DFT results

HSE06 predicts that VOI<sub>2</sub>Br (C2/m, #12) has a largest sphere-integrated V moment magnitude of 0.82 Bohr magnetons and a largest sphere-integrated I moment magnitude of 0.11 Bohr magnetons.
r²SCAN predicts that Al<sub>4</sub>InPt<sub>3</sub>Ca<sub>2</sub> (P-4m2, #115) has a shortest Pt–Al bond length of 2.47 angstrom, a shortest In–Al bond length of 2.66 angstrom and a shortest Ca–Al bond length of 3.23 angstrom.
r²SCAN gives Ni<sub>4</sub>Sr<sub>2</sub>SbAs<sub>3</sub> (P-4m2, #115) a Drude plasma frequency of 3.59 eV, a root mean square (RMS) electron velocity on the Fermi surface of 3.76 ×10⁵ m/s, a bulk resistivity × electron mean free path of 15.8 ×10⁻¹⁶ Ω m², a lowest Drude plasma frequency of 2.29 eV, a maximum plasma frequency of 4.09 eV and a resistivity scaling figure of merit ρλ for the best axis of 12.5 ×10⁻¹⁶ Ω m².
r2SCAN+rVV10 gives PuMgKCl<sub>6</sub> (P-31c, #163) a shortest Mg–Cl bond length of 2.51 angstrom, a shortest Pu–Cl bond length of 2.73 angstrom and a shortest K–Cl bond length of 3.08 angstrom.
r²SCAN gives Al<sub>2</sub>Hf<sub>3</sub> (P4<sub>2</sub>/mnm, #136) (remark: metallic, and in good metals electrons carry most of the heat) a bulk/shear modulus ratio of 1.62, a longitudinal sound velocity v<sub>L</sub> of 4.72 km s⁻¹, a shear sound velocity of 2.75 km s⁻¹, an average speed of sound of 3.05 km s⁻¹, a Debye temperature of 337 K and a minimum lattice thermal conductivity κ<sub>min</sub> of 0.78 W/m-K.
r2SCAN+rVV10 gives Nb<sub>3</sub>S<sub>2</sub> (I4/mmm, #139) a bulk modulus B<sub>0</sub> of 83 GPa.
r²SCAN predicts that Ti3Pd4Zn2 (C2/m) has a spectral position of the reflectivity minimum of 400 nm and a dip reflectance of 46 %.
r2SCAN+rVV10 predicts that ZrMnSe<sub>4</sub> (C2/m, #12) has a manganese 3d occupation number per atom of 5.3, an E<sub>F</sub>-referenced center of mass of the occupied Mn 3d partial DOS of -3.50 eV, a zirconium 4d occupation number per atom of 2.7, a selenium 4p occupation number per atom of 4.5 and an E<sub>F</sub>-referenced center of mass of the occupied Se 4p partial DOS of -2.74 eV.
r²SCAN gives ordered Ba<sub>0.25</sub>Sr<sub>0.75</sub>O (Pm-3m, #221) a bulk modulus B<sub>0</sub> of 88 GPa.
r²SCAN gives BaCu4Si2 (Cmmm) a CIE L* of 76, a color coordinate a* of -3, a b* (CIELAB color) of 2 and a CIELAB chroma C* of 4.
r2SCAN+rVV10 gives CrCsP<sub>2</sub>SeS<sub>6</sub> (C2, #5) an effective mass of electrons of 5.60 m₀.
r²SCAN predicts that SrAu7In2Si2 (C2/m) has an average Bader volume per Sr atom of 19.1 Å³, an average Bader volume per Au atom of 25.1 Å³, an average Bader volume per In atom of 20.8 Å³ and an average Bader volume per Si atom of 11.4 Å³.
r²SCAN predicts that BiAlAu<sub>6</sub>Ba<sub>2</sub> (R-3m, #166) has an average Bader charge of Ba of 1.41 e, an average Bader charge of Au of -0.81 e, an average Bader charge of Al of 2.04 e and an average Bader charge of Bi of 0.02 e.
r²SCAN gives ZnRh<sub>4</sub>La<sub>2</sub>Sb<sub>3</sub> (P-4m2, #115) a lanthanum 5d occupation number per atom of 2.2, an E<sub>F</sub>-referenced center of mass of the occupied La 5d partial DOS of -2.48 eV, a lanthanum 4f occupation number per atom of 0.2, an E<sub>F</sub>-referenced center of mass of the occupied La 4f partial DOS of -1.82 eV, a rhodium 4d occupation number per atom of 8.5 and an E<sub>F</sub>-referenced center of mass of the occupied Rh 4d partial DOS of -2.56 eV.
r²SCAN predicts that AlRh<sub>4</sub>Fe<sub>2</sub>Mg (P4/mmm, #123) has an average Bader charge of Mg of 1.60 e, an average Bader charge of Fe of 0.66 e, an average Bader charge of Rh of -1.22 e and an average Bader charge of Al of 1.97 e.
r²SCAN gives Ga<sub>3</sub>PdRh<sub>4</sub> (P4/mmm, #123) an elastic shear modulus of 70.0 GPa, a Young's modulus E of 189 GPa, a transverse contraction ratio of 0.35, a crystallographic density D<sub>x</sub> of 10.9 g/cm3, a hydrostatic bulk modulus of 210 GPa and a universal anisotropy index (5G_V/G<sub>R</sub> + K<sub>V</sub>/K<sub>R</sub> − 6) of 1.2.
r²SCAN predicts that W<sub>2</sub>Li<sub>2</sub>O<sub>7</sub> (P-1, #2) has a tungsten 5d occupation number per atom of 3.1, an occupied W 5d band center relative to the valence band maximum of -3.76 eV, an oxygen 2p occupation number per atom of 4.9 and an occupied O 2p band center relative to the valence band maximum of -2.11 eV.
r2SCAN+rVV10 gives Sn<sub>4</sub>SbTe<sub>7</sub> (P-3m1, #164) a real dielectric function ε<sub>1</sub>(633 nm) of 9.8 and an imaginary part of the relative permittivity at 633 nm of 31.
r²SCAN predicts that Ga<sub>2</sub>CaSrSi<sub>2</sub> (P6<sub>3</sub>/mmc, #194) has an ε″ (interband, 0.5 eV) of 4.6, an ε″ (interband, 0.75 eV) of 32, an ε″ (interband, 1 eV) of 15, an ε″ (interband, 1.25 eV) of 8.6, an ε″ (interband, 1.5 eV) of 8.5 and an ε″ (interband, 2 eV) of 11.
r²SCAN predicts that TiNbB2 (Amm2) has an average Bader volume per Ti atom of 9.3 Å³, an average Bader volume per Nb atom of 13.8 Å³ and an average Bader volume per B atom of 10.4 Å³.
r²SCAN predicts that Ni2Pt (P1) has a net magnetization of 0.61 T and a spin polarization P at the Fermi energy of -66 %.
r²SCAN predicts that Mg7Si8O22(O2) (C2/m) has a silicon 3p occupation number per atom of 0.9, an occupied Si 3p band center relative to the valence band maximum of -5.29 eV, an oxygen 2p occupation number per atom of 5.2 and an occupied O 2p band center relative to the valence band maximum of -3.41 eV.
r²SCAN gives WSnPbO<sub>6</sub> (P-31c, #163) a theoretical spin-orbit-corrected direct band-gap energy of 1.69 eV.
r2SCAN+rVV10 shifted to the HSE06 gap predicts that BiAc<sub>2</sub>K<sub>3</sub>S<sub>6</sub> (C2/m, #12) has an energy at which direct absorption first reaches 1 per micrometre of 3.96 eV, a theoretical onset–gap separation (E<sub>onset</sub> − E<sub>gap</sub>) of 0.15 eV, an energy at which direct absorption first reaches 10 per micrometre of 4.10 eV, a linear absorption coefficient (direct transitions, 589 nm) of 0.00 per μm and a limiting efficiency of a 0.5-micrometre-thick solar cell based on the direct absorption spectrum of 0.0 %.